DFT results

Compound & Space group & Functional & Electronic permittivity & Ionic permittivity & Refractive index & Birefringence & Reflectance below the gap & Electronic polarisability [Å³ per formula unit] \\
\hline
K2SnO3 & Pnma & r2SCAN & 2.94 & 5.03 & 1.71 & 0.124 & 0.069 & 9.81 \\